{"compound": "TeMoO6", "system": "sheet", "method": "rVV10", "remark": "doubtful", "EA [eV]": 8.08}
{"compound": "WS2", "system": "2D slab, +3% biaxial strain in its plane", "method": "PBE", "EA [eV]": 4.26}